- diopside (calcium magnesium metasilicate), (010) facet, terminated by half a plane of O over Ca, from the bulk band edges: r²SCAN ionisation energy 7.65 eV
- monoclinic Sc2GeO5 (C2/c), (110) facet, terminated by O over Ge, from the bulk band edges: r²SCAN ionisation energy 7.98 eV
- SrFe3(PO4)3 (Imma), (010) surface, ending in half a plane of O over half a plane of SrPO2, half a plane of O and FeO2, from the bulk band edges: r2SCAN+U ionisation energy 6.16 eV
- low-temperature monoclinic BaBiO3 (P21/c), (111) surface, ending in 2 O over 2 O and O, from the bulk band edges: r²SCAN ionisation energy 4.77 eV
- orthorhombic GaTi2V2Se8 (Imm2), (011) facet, terminated by Ti over 3 Se, from the bulk band edges: r²SCAN ionisation energy 4.08 eV
- Cu2HgGeSeS3 (Cm), (11-1) surface, ending in half a plane of Hg over S and Cu, from the bulk band edges: r²SCAN ionisation energy 5.03 eV
- hexagonal silicon carbide (P6_3mc), (10-10) facet, terminated by SiC (out of Si5C5) over Si4C4 (out of Si5C5) and Si6C6, from the bulk band edges: r²SCAN ionisation energy 5.88 eV; vs measured: SiC (cubic, F-43m): ionisation energy = 7 eV (photoemission threshold)
- triclinic Mn3Sb4(N2H4)2(OH)2S8 (P-1), (010) facet, terminated by Mn over HS, from the bulk band edges: r2SCAN+rVV10 ionisation energy 4.98 eV
- orthorhombic MnFe3O5 (Cmcm), (001) facet, terminated by O over Fe, from the bulk band edges: r2SCAN+U ionisation energy 5.40 eV
- cubic ErPtSb (F-43m), (311) facet, terminated by Er over Sb, from the bulk band edges: HSE06 (remark: 4f levels left out) ionisation energy 2.98 eV
- tetragonal ordered Cd0.75Zn0.25Te (I-42m), (110) facet, terminated by Te over 2 Cd, from the bulk band edges: r2SCAN+rVV10 ionisation energy 5.47 eV
- triclinic nickel(II) hexafluoroantimonate (P-1), (11-1) facet, terminated by 2 F over 4 F, from the bulk band edges: r2SCAN+U+rVV10 ionisation energy 10.41 eV
- alpha-MnMoO4-type chromium vanadate (C2/m), (001) facet, terminated by O (out of CrO) over V, from the bulk band edges: HSE06 ionisation energy 8.79 eV
- Bi2Ti2O7 (C2/m), (010) surface, ending in Bi over 2 O, from the bulk band edges: HSE06 ionisation energy 6.17 eV
- rhombohedral potassium chromite (R-3m), (10-11) facet, terminated by half a plane of K over O, from the bulk band edges: HSE06 (remark: The ionisation energy lies outside the usual range, so it may be wrong) ionisation energy 2.51 eV
- tetragonal barium gadolinium niobate (I4/m), (100) facet, terminated by O over O and Ba2GdNbO2, from the bulk band edges: r²SCAN ionisation energy 5.89 eV
- Ba2CaV2O8 (R-3m), (01-15) surface, ending in O over 2 O, O and Ba2CaV2, from the bulk band edges: r²SCAN ionisation energy 6.70 eV
- tetragonal ordered Cd0.5Zn0.5SiAs2 (I-4), (110) facet, terminated by CdSiAs2 over As, from the bulk band edges: r²SCAN ionisation energy 5.16 eV
- monoclinic Ba2GeTe2S2 (P2_1/m), (10-1) facet, terminated by Ba over Te and 2 S, from the bulk band edges: HSE06 ionisation energy 4.43 eV
- cubic Ti6Ga2O (Fm-3m), (111) facet, terminated by O over Ti3Ga, from the bulk band edges: r²SCAN ionisation energy 4.60 eV
- orthorhombic Ca2PO3N (Pnma), (010) facet, terminated by O over Ca2PON, from the bulk band edges: r²SCAN ionisation energy 5.47 eV
- double perovskite Ba2NiMoO6, (100) facet, terminated by NiMoO4 over O, from the bulk band edges: HSE06 ionisation energy 7.62 eV
- monoclinic Mg3TeSe2 (Cc), (010) facet, terminated by MgTeSe over Mg, from the bulk band edges: HSE06 ionisation energy 6.60 eV
- triclinic KC6O3NH2Cl2 (P-1), (01-1) facet, terminated by half a plane of Cl over H, from the bulk band edges: HSE06 ionisation energy 5.53 eV